formula  symmetry  case  theory  remark  result
In3Al3As2PBi3  Cm  -  PET-OMat-S+D3(BJ) (machine-learned potential)  -  volume 29.7 Å³ per atom
ordered PbS0.8Se0.2  Immm, no. 71  (010) face, 8.9 Å film  LDA  -  ionization potential 4.63 eV
IrNiAs  P4/nmm  Cu substituting for Ni, 25% Cu  LAK  doubtful: the average over energy may be far from the value at the Fermi level itself, and can even change the other way  density of states within about 0.4 eV of the Fermi level 0.339 states/eV per atom
CuSr2O2I2  I4/mmm, no. 139  2D form, 2 layers  PBE+D3(BJ)  -  mean distance to the nearest neighbour 2.565 Å; height between the outermost atoms 16.61 Å; mean spacing of the layers 9.793 Å